Task: estimate the HSE06+D3(BJ) result for a neutral Te vacancy defect (site 4 of 6) in trigonal PtZrHfTe<sub>6</sub> (space group P3m1) (36-atom cell).
Answer: electronic DOS in a window of about ±0.4 eV centered on the Fermi energy 0.230 states/eV per atom

Task: estimate the vdW-DF3-opt1 result for a (010) slab of orthorhombic Ga<sub>2</sub>CaSr (space group Amm2) (8.2 Å film) (remark: doubtful: it includes the strain energy of another functional's geometry).
Answer: E<sub>surf</sub> 0.8 J m⁻²

Task: estimate the WC result for the (11-20) surface of Sr3Bi2 (space group P-3m1) (14.1 Å film).
Answer: ionization potential 3.3 eV

Task: estimate the HISS result for a (010) slab of monoclinic ZnHgCdSe<sub>3</sub> (space group Cm) (4.2 Å film).
Answer: calculated bandgap 2.9 eV